DFT results

Crystal & System & Theory & Remark & Result \\
\hline
self-supporting (010)-cut sheet of orthorhombic HfO$_{2}$ (polar space group Pmn2_1, No. 31) made up of 5 layers of cations & clean slab, indexed to a 3.4 × 5.1 × 3.8 Å bulk cell & one-shot HSE06 on r²SCAN+rVV10 orbitals and geometries & not checked against measurements; the k-mesh can miss a band edge & electron affinity (from the bulk band edge, face with the higher vacuum level) 3.14 eV; electron affinity (from the bulk band edge, face with the lower vacuum level) 2.48 eV \\
clean Si(001)-(2×1) under −1.5% biaxial strain & reaction C (adatom) + Si (top layer) → C (top layer) + Si (adatom) (an adatom's exchange into the top layer), 2.29 nm² supercell & transition-state theory on r²SCAN+rVV10 & not checked against measurements & log10 of the rate constant of crossing the barrier in s⁻¹ (400 °C) 5.1; log10 of the rate constant of crossing the barrier in s⁻¹ (600 °C) 6.9; log10 of the rate constant of crossing the barrier in s⁻¹ (800 °C) 8.1; log10 of the rate constant of crossing the barrier in s⁻¹ (1000 °C) 8.9 \\
aqueous oxidation of the Si-Si bond of SiH(SiH3)2-SiH3 (a cluster model of silicon) by peracetic acid with HF & concerted oxidation pathway, 3 extra explicit waters, 1 mol L⁻¹ pre-associated etchant & r²SCAN-D4/SMD//B3LYP-D4 & this method missed its lab check & Gibbs energy of the reactant complex relative to the separated reactants (25 °C) 27.3 kJ/mol; Gibbs energy of the transition state relative to the separated reactants (2 Si-O bonds form, Si-Si breaks, O-O breaks and 2 H transfers, 25 °C) 81.5 kJ/mol; Gibbs energy of the product complex relative to the separated reactants (25 °C) -438.5 kJ/mol \\
diffusion of C along the fcc Rh Σ5 (310)[001] symmetric tilt GB & - & RPBE & the same calculation in r2SCAN missed its lab check & activation energy including any defect formation (along [001]) 0.71 eV; activation energy including any defect formation (along [1-30]) 0.88 eV; activation energy in the easiest direction minus the bulk's -0.83 eV; activation energy in the easiest direction minus the bulk's, plus the segregation energy -1.53 eV \\
3C-SiC:Sn (F-43m, [Sn] = 1.8×10²¹ cm⁻³, 3.7% of C sites) & periodic charge-neutral doping, pristine r2SCAN lattice constants, SOC not included & LAK on r²SCAN geometries & not checked against measurements & number of free carriers per dopant in the host's bands 0.00 \\
gas-phase reaction AuMe3(vtms) → AuMe3 + SiMe3(vinyl) & vtms: vinyltrimethylsilane & a collision-limit estimate on PBE0-D3(BJ) & not checked against measurements; at the collision or kT/h limit & log10 of an upper bound on the high-pressure rate constant in s⁻¹ (400 °C) 13.1 \\
one Kr atom on free-standing graphene with a six-atom hole (one ring) whose 6 rim atoms each carry one H & - & r²SCAN+rVV10 & - & zero-point correction to the energy relative to the free gas (at the transition state for passing through) 0.023 eV \\
amorphous Al2O3 with 7.2 OH per nm², carrying the product of O-H* + RuO4 → O-RuO3(OH)* & H2 adsorbed, cell footprint 1.11 nm², gas pressure set to 10 Pa & transition-state theory on HSE06-D3(BJ)//r²SCAN+rVV10 & not checked against measurements; its electronic state is in doubt; one patch of a glass that a learned potential made; the slab has a lower form & log10 of the equilibrium fractional coverage by the intact molecule, ignoring reactions (250 °C) -7.4 \\
F on O's site in amorphous Ga-Zn oxide (Ga:Zn = 1:1) & at an O site originally bonded to Ga at 1.83 Å, Zn at 1.97 Å, Zn at 2.07 Å, Zn at 2.31 Å, Fermi level at the conduction band minimum, against ½F2 and ½O2 & HISS & a learned potential made the glass; not checked against measurements; one site in one model & formation energy (charge +1) 0.11 eV; formation energy (charge -1) 0.44 eV \\
hexagonal wurtzite Al$_{0.75}$Sc$_{0.25}$N with 2.08% anion-site As doping & zero stress, one Al$_{36}$Sc$_{12}$N$_{47}$As special quasirandom structure (SQS) & HSE06 & the same calculation in r2SCAN+rVV10 missed its lab check & electromechanical coupling kt² 14.7 % \\
polar orthorhombic (Pca21) HfO2 with Sr on 3.12% of the cation sites and compensating vacancies on 1.56% of the O sites & (001) film at -1% biaxial strain, one quasi-random Hf31SrO63 cell, uniform polarization reversal through the tetragonal structure & LDA & the same calculation in r2SCAN+rVV10 missed its lab check; the tetragonal structure is distorted; real films switch at far lower fields & intrinsic coercive field from the path's steepest slope (forward) 17.0 MV/cm; intrinsic coercive field from the path's steepest slope (backward) 11.4 MV/cm \\
Sr$_{5}$Ti$_{4}$O$_{13}$ member of the Ruddlesden-Popper homologous series & (001) film at +3% biaxial strain, space group Cmc21 & r²SCAN+rVV10 & not checked against measurements & strain energy relative to the stress-free cell 360.2 meV per formula unit; mean in-plane stress (positive if tensile) 5.9 GPa \\